Crystal & Space group & Case & Method & Remark & Formation energy [eV/atom] \\
\hline
Cd3S2Se & No. 9 & - & PBEsol & - & -0.60 \\
Ru3Co2Cu & P3m1 & - & MS0 & doubtful: it includes the strain energy of another functional's geometry & 0.10 \\
ZrSe & No. 63 & - & PBEsol & - & -1.43 \\
Sc6SiGeS4 & No. 47 & (1,1) superlattice & SevenNet-0 (machine-learned potential) & - & -1.56 \\
CrMoAs4 & No. 187 & (1,1) superlattice & PBEsol & - & -0.10 \\
Mg4La6GaSn & No. 65 & (1,1) superlattice & SevenNet-l3i5 (machine-learned potential) & - & -0.34 \\
CrMoP2 & No. 187 & (2,2) superlattice & MACE-MPA-0 (machine-learned potential) & - & -0.56 \\
InSnCu2 & P-3m1 & 4 + 4 superlattice & optPBE-vdW & doubtful: it includes the strain energy of another functional's geometry & 0.03 \\
MoWCr10 & Pmmm & 1 + 1 superlattice & PBEsol & - & 0.06 \\
V3Mo3RhGa & R-3 & 2 + 2 superlattice & r2SCAN & - & -0.20 \\
Ir2SnGe & P-3m1 & 4 + 4 superlattice & PBEsol & - & -0.21 \\
xenotime-type GdAsO4 & - & - & PBEsol & - & -2.42 \\